Simulation summary

Ga2Ca3N4 (C2/c, #15), 600 K; r²SCAN; lattice thermal conductivity along the a axis within a single 100 nm grain 2.0 W m⁻¹ K⁻¹; b-axis lattice thermal conductivity of a single 100 nm grain 2.1 W m⁻¹ K⁻¹; intragrain lattice thermal conductivity along c for a grain size of 100 nm 2.4 W m⁻¹ K⁻¹
FeMn2F6 (P42/mnm, #136); r²SCAN+U; E_above_hull 2 meV per atom; volumetric mass density 4.01 g/cm^3